DFT results

DD-RSH-CAM predicts that Cr on In's site in In3AlAs4 (P-43m) (an ordered alloy) (remark: this method missed its lab check) has a most positive thermodynamically stable charge state of 0.00 e and a minimum stable charge state of -1 e. rev-vdW-DF2 predicts that Ir–ligand bond scission in Ir(CH3C(O)CC(CH3)O)(acac)* yielding Ir(acac)* + CH3C(O)CC(CH3)O* on Ir(211) (acac: acetylacetonate) (remark: this method puts whole depositions too far uphill) has a reaction energy with each species adsorbed separately of -0.26 eV. DD-PBE0 gives interstitial H in amorphous Ga-Zn oxide (Ga:Zn = 1:5) (150-atom sample no. 7) (remark: a learned potential made the glass; not checked against measurements) a (+1/-1) transition level below the conduction band minimum (most stable site for each charge state, hydride only for charge -1) of -0.19 eV and an E_CBM − ε(+1/-1), each charge state in its own ground-state site of -0.04 eV. DFT (r2SCAN) gives an O atom (bonded to 2 In, 1 Ga and 1 Zn; 2.76 Å from the defect) at an O vacancy (charge +2; the missing O was bonded to 1 In, 1 Ga and 2 Zn; nearest metals In at 2.3 Å, Zn at 2.4 Å, Zn at 2.5 Å, Ga at 2.8 Å and Zn at 3.4 Å) in low-density a-InGaZnO4 model with ρ = 5.24 g·cm⁻³ (remark: not checked against measurements; a learned potential made the glass; without the cell's charged background, about 0.2 eV higher per unit of positive charge; with the core hole its sign may differ) an O 1s BE shift (initial state only) vs. mean O BE of the defect-free film of 1.12 eV and an O 1s binding energy shift in the initial-state approximation, relative to the same atom without the defect of 0.51 eV. RPBE + a wind-force scattering model predicts that the exchange of a host Al atom with a neighboring Al vacancy in tetragonal intermetallic Ru2Al3 (No. 139) (2.7 Å hop from the Al 4e site to a symmetry-equivalent site, Δr = (-0.5, -0.5, -0.11) in fractional coordinates) (remark: the same calculation in r2SCAN missed its lab check; its sign is often wrong in transition metals) has an electron-wind coefficient K = Z*_wind ρ for current along the jump (negative for a push along the electron flow) of -115 micro-ohm cm. rev-vdW-DF2//r²SCAN+rVV10 predicts that the etch step (*Si)SiF3 + HF(g) → *SiH + SiF4(g) (HF breaking the last Si-Si back bond) on (111) surface of silicon with one H atop every top-layer Si atom (surface unit cell of 1.15 nm²) (remark: r2SCAN+rVV10 missed its lab check on barriers) has a ΔE‡ relative to the adsorbed state of 1.46 eV, an energy of the transition state relative to the isolated reactants of 1.26 eV and an ETS − E_products(ads) of 2.45 eV. rev-vdW-DF2 gives an ordered monolayer of the alkyne C20H38 (R-C≡CH → RCC* + ½ H2, R = octadecyl) on bare Ru(0001) (5.29 molecules per nm², 1 per cell) (remark: not checked against measurements) an energy change per molecule on reaction of the gas with the uncoated surface (negative if energy is released) of -3.87 eV, an energy change per unit area on reaction of the gas with the uncoated surface (negative if energy is released) of -20.5 eV/nm² and a bare-surface work function Φ0 of 5.35 eV. r²SCAN+rVV10 predicts that a rutile TiO2 supercell (8 formula units) with 1 Si substituting for Ti (fully strained epitaxial (110) film on RuO2, P1 phase) (remark: not checked against measurements; for one orientation of the dopants) has a ΔE_strain relative to the unstrained structure of 131.1 meV per formula unit, a mean in-plane stress σ∥ (tension positive) of 11.3 GPa, an in-plane epitaxial strain applied through basal lattice constant a (positive for tension) of -1.61 % and a c-parameter misfit strain imposed on the film plane (+ tensile, − compressive) of 6.33 %. DFT (r2SCAN) predicts that the (120) twin boundary in TiSi2 with the C54 structure (axes labelled shortest to longest as a, b, c) (remark: a lower structure may exist) has a largest cavity radius, center to nearest nucleus of 2.17 Å. r²SCAN+rVV10 predicts that the reaction Si-H + H2O → Si-OH + H2 of one molecule with one Si-H bond in amorphous SiN:H containing 20 at.% hydrogen (modeled as Si44N62H26) (one representative 1.47 Å bond, attacked Si coordinated by 1 H and 3 N, leaving H by 1 Si) (remark: this method missed its lab check on reaction energies; the glass is a bond-switching model) has a ΔrG at 25 °C and gas partial pressures of 1 bar each, with the by-product released as a gas of -1.14 eV, a ΔrG at 400 °C and gas partial pressures of 1 bar each, with the by-product released as a gas of -1.02 eV and a ΔrG at 900 °C and gas partial pressures of 1 bar each, with the by-product released as a gas of -0.90 eV. ωB97M-V/SMD//B3LYP-D4 with no outer waters and a literature proton hydration energy gives the aqueous equilibrium [Cu(H2O)6]³⁺ ⇌ [Cu(OH)(H2O)5]²⁺ + H⁺ (remark: this method missed its lab check; the method's mean absolute error on like measurements is 4.1 log units; a ligand is largely a radical, so the oxidation state is only formal) a pKa (25 °C) of -16.6 and a standard Gibbs energy of reaction (ΔrG°) at 25 °C of -95.0 kJ/mol. RPBE//rev-vdW-DF2 gives CH3CCHCCH2(ads) on RuAl(100) with Al termination (remark: the same calculation in rev-vdW-DF2 missed its lab check) a formation energy referenced to gas-phase CH4 and H2 of 6.23 eV. ωB97M-V/C-PCM//B3LYP-D4 gives the aqueous cleavage of the Si-N bond of Si(OH)2-NH in the ring Si(OH)2NH(SiH2NH)2 (a cluster model of silicon nitride) by acid hydrolysis with H3O⁺ (3 further explicit waters, etchant at 1 mol/L, associative path) (remark: this method missed its lab check; the change with temperature is unreliable; ωB97M-V's Si-N barriers are far below those from measured etch rates) a log₁₀(k_TST/s⁻¹) per bond (80 °C, [etchant] = 1 M) of 4.4 and a log₁₀(k_TST/s⁻¹) per bond (160 °C, [etchant] = 1 M) of 3.7. LDA on r²SCAN+rVV10 geometries gives a free-standing (011) film of 8 cation layers cut from monoclinic (P21/c) Hf0.5Zr0.5O2 (Hf and Zr in alternate planes, with 3 × (O replaced by NH) on each face per 38 Å² cell) (remark: not checked against measurements; sensitive to the arrangement of H) an absolute difference in E_vac between the top and bottom surfaces of 0.02 eV. DD-RSH-CAM predicts that a substitutional boron impurity at the silicon site (B_Si) in beta-Si3N4 (remark: this method missed its lab check) has a charge-state transition level (0/−) referenced to the VBM of 1.57 eV and a charge-state transition level (0/−) under the CBM of 5.31 eV. harmonic transition-state theory on r²SCAN+rVV10//rev-vdW-DF2 predicts that the reaction AlH2(iPr-amd)* → AlH(iPr-amd)* + H* on Co(0001) (iPr-amd: N,N'-diisopropylacetamidinate) (remark: the same calculation in rev-vdW-DF2 missed its lab check on barriers; its magnetic state may differ from rev-vdW-DF2's) has a log10(k1/s⁻¹), forward step, T = 200 °C of 10.8, a log10(k1/s⁻¹), forward step, T = 300 °C of 11.1, a log10(k1/s⁻¹), forward step, T = 400 °C of 11.3 and a base-10 logarithm of the reactive sticking coefficient at 300 °C of 0.0. HSE06-D3(BJ)//r²SCAN+rVV10 predicts that the reaction Zn* + 2 F* + 2 HCOOH(g) → Zn vacancy + Zn(HCOO)2(g) + 2 HF(g) at a top Zn atom (originally bonded to 5 F) on (110) ZnF2 surface (surface unit cell of 1.65 nm²) (remark: r2SCAN+rVV10 missed its lab check on which materials etch) has a ΔE_rxn per atom removed (overall reaction) of 3.08 eV. DFT (r2SCAN) predicts that the CsCl-type RhAl(110) / 4 atomic planes of hcp Ru(0001) / CsCl-type RhAl(110) junction (listed bottom to top, 5:10:5 surface-cell match, strain ≤ 3.3%, close-packed rows parallel) (remark: an idealized interface) has a net Bader charge of the lower RhAl layer normalised by area of 3.4 e/nm², a σ_Bader(Ru) of -6.8 e/nm² and an areal net Bader charge of the upper RhAl of 3.4 e/nm². hybrid DFT (HSE06) predicts that Sc on Mg's site in MgO (Fm-3m) (remark: a further charge may be stable; this method missed its lab check) has a most positive thermodynamically stable charge state of 1 e and a minimum stable charge state of 0.00 e. HISS predicts that an O vacancy near the interface of amorphous Al2O3 on amorphous InGaZn4O7 (0.2 Å into the amorphous InGaZn4O7 from interface 2) (remark: one site in one model; the glass itself may hold the carrier; a lower structure may be missing; the same calculation in HSE06 missed its lab check) has a +2/0 trap level above the valence band edge of amorphous InGaZn4O7 of 2.88 eV. PBE0-D3(BJ)//ωB97X-D3(BJ) predicts that the dissociative attachment process e + CoOI → I + CoO⁻ in the gas phase (remark: not checked against measurements; a ground state's spin is unsure) has a thermodynamic threshold (T = 0 K) of 1.37 eV. rev-vdW-DF2 predicts that gaseous C8H18Ge2 (SMILES [CH3][Ge]([CH3])([CH3])[C]#[C][Ge]([CH3])([CH3])[CH3]) (from the crystal with space group P21/c, 2 formula units per primitive cell, hypothetical packing copied from the Si analogue) has an electric dipole moment of 0.00 D and a d_avg(Ge–C) of 1.948 Å. r²SCAN+rVV10 gives HfO2 (polar orthorhombic, Pca2_1) with Al on 6.25% of cation sites and O-site vacancies of which 1.56% of O sites are compensating and 3.12% uncompensated (fully relaxed (zero stress), one Hf30Al2O61 SQS realization, single ferroelectric domain, Voigt axes 1 ∥ long lattice vector and 3 ∥ P counted from fluorite) a clamped-ion piezoelectric stress constant e33 of 0.54 C m⁻², an internal-relaxation part of the piezoelectric stress coefficient e33 of -1.69 C m⁻² and a clamped-ion elastic stiffness constant c33 of 444 GPa. RPBE predicts that a single Al adatom on the Y-terminated (100) surface of C15-Al2Y (most stable termination, unreconstructed) (remark: the same calculation in r2SCAN missed its lab check on pure metals' adatoms; this ideal face wouldn't be stable in equilibrium) has a diffusion barrier along the slower of two orthogonal surface directions of 0.88 eV, an activation energy of diffusion, formation plus migration (along the slower of two perpendicular surface axes, stoichiometric crystal at 300 °C) of 1.04 eV, a migration energy barrier ΔEm for the faster of two perpendicular axes in the surface plane of 0.68 eV and an activation energy of diffusion, formation plus migration (along the faster of two perpendicular surface axes, stoichiometric crystal at 300 °C) of 0.84 eV.